Computed values

## CuZn6AlSe8 (space group F-43m)
r2SCAN+rVV10 results
formation enthalpy: -0.78 eV per atom

## OsW23N48 (space group #21)
r2SCANh results
formation enthalpy: -0.19 eV per atom

## Cd2TeS (space group P3m1)
r2SCAN+rVV10 results
formation enthalpy: -0.60 eV per atom

## Y6Hf12Ga4N9 (space group #12)
r²SCAN results
formation enthalpy: -1.35 eV per atom

## Ba2AlTaO6 (space group #164)
r²SCAN results
formation enthalpy: -3.30 eV per atom

## Ba2Zn(BO3)F3 (space group #160)
r²SCAN results
formation enthalpy: -3.12 eV per atom

## Ta3Nb4N8 (space group #187)
r²SCAN results
formation enthalpy: -1.17 eV per atom

## KIr2HgPb5 (space group #140)
r²SCAN results
formation enthalpy: -0.01 eV per atom

## RbHf5Ti2N8 (space group #187)
r²SCAN results
formation enthalpy: -1.71 eV per atom

## HfNb9C2P7SBr (space group #160)
r2SCAN+D4 results
formation enthalpy: -1.12 eV per atom

## CsV9Sn7Sb4 (space group #191)
r2SCAN+rVV10 results
formation enthalpy: -0.23 eV per atom

## ordered Mg0.8Zn0.2O (space group #166)
HSE06 results
formation enthalpy: -2.52 eV per atom